{"formula": "C28H20N2", "sg": "P-1", "xc": "r²SCAN+rVV10", "nearest-neighbour C–H distance [Å]": 1.08, "dNN(C–C) [Å]": 1.34, "nearest-neighbour C–N distance [Å]": 1.34}
{"formula": "Mg12Sc3Zr", "sg": "P4/mmm", "xc": "r2SCAN meta-GGA", "dNN(Mg–Mg) [Å]": 3.08, "nearest-neighbour Mg–Zr distance [Å]": 3.08, "nearest-neighbour Sc–Mg distance [Å]": 3.08}
{"formula": "Sc3Al5", "sg": "Cmcm", "xc": "r2SCAN meta-GGA", "dNN(Al–Al) [Å]": 2.69, "nearest-neighbour Sc–Al distance [Å]": 2.81}
{"formula": "As2SbSr4", "sg": "I-42d", "xc": "r²SCAN+rVV10", "nearest-neighbour Sr–As distance [Å]": 3.12, "nearest-neighbour Sr–Sb distance [Å]": 3.27}